Within LDA, cubic lead zirconate (started as Pmmm) (remark: doubtful: it includes the strain energy of another functional's geometry) is found to have a total energy with respect to the P4mm structure of 42.39 meV atom⁻¹.